Computed values

A silicon monovacancy (V_Si) in 4H-SiC (4H polytype, charge -2, spin 1, on the quasi-cubic site of Si, about Cs symmetry, nucleus: C with 3 Si at 1.82 Å, 3.37 Å from the atom with the most spin, mean of 2 alike) was studied in PBEsol on HSE06 geometries (remark: not fully relaxed), where its carbon-13 contact hyperfine coupling equals 34.6 MHz, its axial component b of the carbon-13 hyperfine tensor (A∥ = a + 2b) equals 19.4 MHz and its Voronoi spin population of the atom equals 0.452 electrons.